DFT results

compound, case, theory, remark, "lowest-energy removal cost among the sites examined, any ligands taken off the surface [eV]"
"initially bare Si(100), with buckled dimers (p(2×2)), after adsorbing 1.7 HCl per nm²", "removal of one surface atom as SiCl2(g), 1.18 nm² cell", rev-vdW-DF2//r2SCAN+rVV10, not checked against measurements; an upper bound, 4.81